Computed values

Ca2MoO4F in No. 12 was studied in r²SCAN+U, where its electron mass (along b) equals 40 m_e.
Within r²SCAN, HfPdAu4 in C2/m is found to have a colour CIELAB (L*) of 77, a colour CIELAB (a*) of 1, a colour CIELAB (b*) of 4 and a colour CIELAB (C*) of 4.
Within r²SCAN+rVV10, K2LiTbCl6 (potassium lithium terbium chloride) in No. 14 is found to have a nearest neighbours (Li–Cl) of 2.54 Å, a nearest neighbours (Tb–Cl) of 2.63 Å and a nearest neighbours (K–Cl) of 3.12 Å.
Co8Rh in I4/mmm was studied in r²SCAN, where its log moment slope with log volume equals 0.48 and its hydrostatic bulk modulus equals 205 GPa.
Within r²SCAN, intermetallic La3Ru2Ga4 in No. 12 is found to have an interband ε2 (0.5 eV) of 71, an interband ε2 (0.75 eV) of 48, an interband ε2 (1 eV) of 37, an interband ε2 (1.25 eV) of 28, an interband ε2 (1.5 eV) of 24 and an interband ε2 (2 eV) of 19.
Within r²SCAN+U shifted to the HSE06 gap, Fe3CrSb2(PO4)6 in No. 146 is found to have an onset of direct absorption at 1 per μm of 3.58 eV, a computed onset above band gap of 0.05 eV, an onset of direct absorption at 10 per μm of 4.32 eV, a direct absorption at 589 nm of 0.00 per μm and an efficiency of an ideal solar cell 0.5 μm thick by direct absorption of 0.8 %.
Within r²SCAN+rVV10, C22H30MnN12O8 in No. 2 is found to have a site moments (Mn) of 4.23 μB.
Within r²SCAN, HfZrTiZn in P4mm is found to have a bulk modulus of 107 GPa.
RbIn3S5 (rubidium indium sulfide) in No. 10 was studied in r²SCAN+rVV10 shifted to the HSE06 gap, where its refractive index at long wavelengths equals 2.40, its electronic permittivity equals 5.78, its refractive index at 589 nm equals 2.56, its birefringence at long wavelengths equals 0.071, its birefringence at 589 nm equals 0.078 and its onset of direct absorption at 1 per μm equals 2.65 eV.
Within r²SCAN, intermetallic LaRh4Zn8 in No. 139 is found to have an energy of formation of -0.45 eV/atom.
Within r²SCAN + SOC, Y2VO4(PO4) in No. 119 is found to have a valence spin splitting of 0.00 meV and a conduction spin splitting of 0.00 meV.
Within r²SCAN, Ni2CuSb (nickel copper antimonide) in No. 139 is found to have an interband ε2 (3 eV) of 11 and an interband ε2 (5 eV) of 9.5.